Computed values

PBEsol on HSE06 geometries run on α-alumina (R-3c), Au(i), charge 0, spin 1/2, about C1 symmetry, nucleus: Al with 5 O at 1.77 to 2.10 Å, 2.41 Å from the atom with the most spin (remark: this charge is never the stable one; the isotropic part lacks core polarization) finished: a_iso(²⁷Al) = 83.3 MHz, b(²⁷Al) = (A∥ − A_iso)/2 = 4.53 MHz
r2SCAN on HSE06 geometries run on AlN (aluminum nitride), Zr(Al)-Si(Al) associate, charge 0, spin 1, about C1 symmetry, nucleus: Al with 4 N at 1.87 to 1.92 Å, 2.88 Å from the atom with the most spin (remark: the isotropic part lacks core polarization) finished: a_iso(²⁷Al) = 7.96 MHz, b(²⁷Al) = (A∥ − A_iso)/2 = 0.56 MHz
r2SCAN on HSE06 geometries run on cassiterite (tin dioxide), Nb(Sn)-Al(Sn) associate, charge +1, spin 1/2, about Cs symmetry, nucleus: Al with 6 O at 1.90 to 2.17 Å, part of the defect, 2.03 Å from the atom with the most spin (remark: the isotropic part lacks core polarization) finished: a_iso(²⁷Al) = -17.2 MHz, b(²⁷Al) = (A∥ − A_iso)/2 = 0.67 MHz